First-principles data

At the r²SCAN level, AsSeCl in C2/m, no. 12 (remark: doubtful: it includes the strain energy of another functional's geometry) shows an E_f of -0.40 eV/atom. According to LDA, HfCoGe in Pnma, no. 62 (remark: doubtful: it includes the strain energy of another functional's geometry) has an E_f of -0.75 eV/atom. According to r²SCAN, the (1 0 0) surface plane of TiCo2NiSi2 in Pmn21, no. 31 (5.4 Å slab) has a surface energy per unit area of 2.45 J m⁻². At the r²SCAN level, a neutral Te vacancy in Rb2TeSe2 in Cc (30-atom cell) shows a mean radial shift ⟨Δr⟩ of the defect's first neighbours (negative if inward) of 0.515 Å and a maximum host-atom displacement of 0.604 Å. At the HSE06 level, Si substituting for Sb in Al4Sb3P in P-43m, no. 215 (8.33% Si doping) shows a computed maximum bandgap in the neighbourhood of the Fermi energy of 1.305 eV and a computed HOMO-LUMO energy gap ΔEHL of 0.000 eV. According to MACE-MPA-0 (machine-learned potential), Fe3CoNi3 in R3m has an elastic modulus C44 of 61.56 GPa, a Poisson's ratio (Voigt–Reuss–Hill average) of 0.324, an aggregate compressional wave velocity VP of 5.671 km s⁻¹, a polycrystalline shear wave velocity of 2.895 km s⁻¹ and a Debye temperature from elastic constants of 429.0 K. At the r²SCAN level, the (1 1 0) surface plane of Ti4NO in I41md, no. 109 (12.3 Å slab) shows a DOS near EF (about ±0.2 eV) of 0.992 states/eV per atom. At the GGA-PBEsol level, MoMn2Si in C2/m, no. 12 shows a bulk modulus of 278 GPa.